First-principles data

According to r2SCAN+U, TiFeBi2O6 (space group P1, no. 1) has a separation of the two highest valence bands in the VBM spin channel of 0.95 eV.

According to r2SCAN meta-GGA, UCu2K2S4 (space group C2/m, no. 12) has a separation of the two highest valence bands in the VBM spin channel of 0.41 eV.

At the r2SCAN+rVV10 level, TcBr3Cl (space group Cc, no. 9) shows a separation of the two highest valence bands in the VBM spin channel of 0.02 eV.

According to r2SCAN+rVV10, NpPbTl2S4 (space group P2/m, no. 10) has a separation of the two highest valence bands in the VBM spin channel of 0.46 eV.

According to r2SCAN+U+rVV10, Na2Fe2Cl7 (space group P21) has a separation of the two highest valence bands in the VBM spin channel of 0.00 eV and an energy offset to the valence-band maximum of the other spin channel of 0.86 eV.

According to r2SCAN+U, Li2MnFeB2O6 (space group Cc, no. 9) has a separation of the two highest valence bands in the VBM spin channel of 0.00 eV.

At the r2SCAN+rVV10 level, PuIn2NaBr6 (space group R3, no. 146) shows a separation of the two highest valence bands in the VBM spin channel of 0.18 eV and an energy offset to the valence-band maximum of the other spin channel of 0.79 eV.

According to r2SCAN+rVV10, TlAg2TcCl8 (space group P-1) has a separation of the two highest valence bands in the VBM spin channel of 0.50 eV.

At the r2SCAN meta-GGA level, NaPuAs2O7 (space group P1) shows a separation of the two highest valence bands in the VBM spin channel of 0.02 eV.

According to r2SCAN meta-GGA, Sc7FeCl12 (space group R-3, no. 148) has a separation of the two highest valence bands in the VBM spin channel of 0.00 eV.

According to r2SCAN meta-GGA, Cu3SmPb2Sr2O8 (space group P4/mmm, no. 123) has a separation of the two highest valence bands in the VBM spin channel of 0.00 eV.

At the r2SCAN+U+rVV10 level, WHBr6 (space group P-1, no. 2) shows a separation of the two highest valence bands in the VBM spin channel of 0.27 eV.

At the r2SCAN+U level, CoZnMgF6 (space group P-31c, no. 163) shows a separation of the two highest valence bands in the VBM spin channel of 0.00 eV and an energy offset to the valence-band maximum of the other spin channel of 0.80 eV.

At the r2SCAN meta-GGA level, TlRu(PO4)2 (space group R-3) shows a separation of the two highest valence bands in the VBM spin channel of 0.01 eV.

According to r2SCAN+U, RaLaCrTiO6 (space group F-43m) has a separation of the two highest valence bands in the VBM spin channel of 0.25 eV.

At the r2SCAN+U+rVV10 level, NaMnInCl6 (space group P42nm) shows a separation of the two highest valence bands in the VBM spin channel of 0.00 eV.

According to r2SCAN+U, Na3VSi4O11·H2O (space group P-1, no. 2) has a separation of the two highest valence bands in the VBM spin channel of 0.03 eV and an energy offset to the valence-band maximum of the other spin channel of 2.24 eV.

According to r2SCAN meta-GGA, RuBaSbO6 (space group P312, no. 149) has a separation of the two highest valence bands in the VBM spin channel of 0.07 eV.

According to r2SCAN+U, Cs2RbUF8 (space group I-4m2) has a separation of the two highest valence bands in the VBM spin channel of 2.07 eV and an energy offset to the valence-band maximum of the other spin channel of 2.10 eV.

At the r2SCAN+rVV10 level, OsCs2Cl5F (space group I4mm, no. 107) shows a separation of the two highest valence bands in the VBM spin channel of 0.48 eV.

According to r2SCAN+U, VMg4O5 (space group I4/m, no. 87) has a separation of the two highest valence bands in the VBM spin channel of 0.00 eV.

At the r2SCAN meta-GGA level, UP2O8I (space group C2/m, no. 12) shows a separation of the two highest valence bands in the VBM spin channel of 0.05 eV.

At the r2SCAN meta-GGA level, SrAuSe2O6 (space group C2/c, no. 15) shows a separation of the two highest valence bands in the VBM spin channel of 0.00 eV.

According to r2SCAN meta-GGA, Cu9O20P4H2 (space group P-1, no. 2) has a separation of the two highest valence bands in the VBM spin channel of 0.00 eV.